Computed values

PtIrB4 (space group Pmm2)
functional: vdW-DF2
remark: doubtful: it includes the strain energy of another functional's geometry
mixing energy relative to IrB2 and PtB2 in the Pmmn structure: 17.10 meV per atom